Computed values

rev-vdW-DF2 gives CH3O adsorbed on Ni/Si-terminated NiSi(111) (remark: this method missed its lab check) a formation energy (against CH4(g), H2O(g) and H2(g)) of -0.37 eV.

r2SCAN+rVV10 predicts that a surface O atom (bonded to 3 Hf, and to W of the adsorbate; 1.1 Å below the adsorbate-free surface's top heavy atom) beside intact adsorbed WF6 on surface-hydroxylated m-HfO2(-111) (2.3 OH_t and 2.3 OH_br per nm²) (coverage 0.76 per nm²) has a shortest bond length O-Hf of 2.26 Å, a longest bond length O-Hf of 2.38 Å and a bond length O-W (to the adsorbate) of 1.97 Å.

r2SCAN+rVV10 predicts that one CO2 molecule in standard-density a-SiO2 network prepared by the bond-switch technique (at one cell's lowest site, centred 2.98 Å from the nearest atom of the undisturbed glass, closest contact O to O 2.85 Å, at rest) (remark: the glass is a bond-switching model) has a Bader charge of the molecule of -0.01 e, a longest bond length in the molecule of 1.169 Å, a largest displacement of an atom of the glass of 0.15 Å and a strain energy of the glass of 0.02 eV.

r2SCAN+rVV10 gives an MFM capacitor at V = 0 (film: Pca21 HfO2 (001), both electrodes: Au (111)) (8 cation planes thick, fcc Au strained to fit the film, abrupt single-domain model, polarization counted from cubic fluorite) (remark: not checked against measurements; an electrode reconstructed) an out-of-plane polarization in the film's middle as a share of the bulk's of 102 %.